Calculated properties

According to r2SCAN+D3(BJ)-ATM, a neutral Rh-on-La antisite in LaRhGa in P4/nmm (24-atom cell, from the pure elements) has a formation energy of 2.46 eV.

At the PET-OMat-S (machine-learned potential) level, a neutral missing indium atom in SnInNi6 in P4/mmm, #123 (32-atom simulation cell, with respect to the elemental phases) shows a formation energy of 2.81 eV.

At the DFT (r2SCAN) level, a neutral missing aluminum atom in AlCoIrHf in F-43m, #216 (32-atom simulation cell, with respect to the elemental phases) shows a formation energy of 4.11 eV.

At the PET-OMAD-S (machine-learned potential) level, a neutral aluminum-on-titanium antisite defect (site 1 of 2) in AlTi2C in R3m, #160 (64-atom simulation cell, with respect to the elemental phases) shows a formation energy of 1.75 eV.

According to r2SCAN+SOC, a neutral missing molybdenum atom in PtMo2Nb in P42/mmc, #131 (32-atom simulation cell, with respect to the elemental phases) has a formation energy of 2.30 eV.

According to hybrid DFT (HSE06), a neutral silicon-on-platinum antisite defect (site 2 of 3) in ZnPt4Sc2Si3 in P-4m2, #115 (30-atom simulation cell, with respect to the elemental phases) (remark: doubtful: it includes the strain energy of another functional's geometry) has a formation energy of 1.89 eV.

At the HSE06+D3(BJ) level, a neutral In vacancy (site 2 of 8) in In8Se7S in P3m1 (48-atom cell, from the pure elements) (remark: doubtful: it includes the strain energy of another functional's geometry) shows a formation energy of 3.11 eV.

According to MS1, a neutral Zr vacancy (site 2 of 2) in Zr2TiNb3N6 in P3m1 (48-atom cell, from the pure elements) (remark: doubtful: it includes the strain energy of another functional's geometry) has a formation energy of 2.75 eV.

At the DFT-LDA level, a neutral missing iridium atom in IrCs2F6 in Fm-3m, #225 (36-atom simulation cell, with respect to the elemental phases) (remark: doubtful: it includes the strain energy of another functional's geometry) shows a formation energy of 8.48 eV.

According to SCAN+rVV10, a neutral missing lanthanum atom in CuPd2La2 in Immm, #71 (40-atom simulation cell, with respect to the elemental phases) (remark: doubtful: it includes the strain energy of another functional's geometry) has a formation energy of 2.05 eV.

At the r2SCAN+rVV10 level, a neutral missing sulfur atom (site 4 of 7) in ZrHf3S7Se in Pm, #6 (24-atom simulation cell, with respect to the elemental phases) shows a formation energy of 4.63 eV.

According to BEEF-vdW, a neutral H interstitial in SrCu2GeS4 in P3221 (24-atom cell, from the pure elements) (remark: doubtful: it includes the strain energy of another functional's geometry) has a formation energy of 1.05 eV.

According to DFT (PBEsol), a neutral Yb vacancy (12-fold site) in Yb3Cu4Si4 in C2/m (33-atom cell, from the pure elements) has a formation energy of 3.70 eV.

At the hybrid DFT (HSE06) level, a neutral O vacancy (site 2 of 2) in MnZnTi2O6 in R3 (40-atom cell, from the pure elements) (remark: doubtful: it includes the strain energy of another functional's geometry) shows a formation energy of 5.63 eV.

At the DFT (r2SCAN) level, a neutral missing cadmium atom (site 2 of 3) in ZnCd4Mg3O8 in Pmm2, #25 (32-atom simulation cell, with respect to the elemental phases) shows a formation energy of 3.89 eV.

At the hybrid DFT (HSE06) level, a neutral Ag vacancy (12-fold site) in Sc3Ag4Ge2 in P31m (27-atom cell, from the pure elements) (remark: doubtful: it includes the strain energy of another functional's geometry) shows a formation energy of 0.26 eV.

At the r2SCAN+SOC level, a neutral Ge vacancy (next to 6 Nb and 3 Pd) in NbPdGe in P-62m (27-atom cell, from the pure elements) (remark: doubtful: it includes the strain energy of another functional's geometry) shows a formation energy of 2.78 eV.

According to hybrid DFT (HSE06), a neutral missing arsenic atom (site 2 of 2) in In5As3S3 in Pm, #6 (33-atom simulation cell, with respect to the elemental phases) (remark: doubtful: it includes the strain energy of another functional's geometry) has a formation energy of 2.88 eV.

According to BEEF-vdW, a neutral Hf interstitial in BaHfAs2 in P63/mmc (32-atom cell, from the pure elements) (remark: doubtful: it includes the strain energy of another functional's geometry) has a formation energy of 2.11 eV.

According to PET-MAD-S 1.6 (machine-learned potential), a neutral Sc vacancy in ScIn2S4 in Imma (28-atom cell, from the pure elements) has a formation energy of 3.10 eV.

According to DFT (PBEsol), a neutral missing gallium atom in GaCa3N in Pm-3m, #221 (35-atom simulation cell, with respect to the elemental phases) has a formation energy of 0.75 eV.

According to PET-OMat-S (machine-learned potential), a neutral missing palladium atom (next to 4 Ni and 8 Pd) in NiPd3 in P4/mmm, #123 (in the palladium-rich limit, using a cell of 32 atoms) has a formation energy of 1.41 eV.

At the DFT (r2SCAN) level, a neutral missing gallium atom (site 2 of 2) in Ga6InP7 in R3, #146 (28-atom simulation cell, with respect to the elemental phases) shows a formation energy of 4.78 eV.

At the DFT (r2SCAN) level, a neutral missing rhodium atom (next to 2 Pd, 8 Rh and 2 Ru) in PdRh6Ru in P4/mmm, #123 (32-atom simulation cell, with respect to the elemental phases) shows a formation energy of 1.84 eV.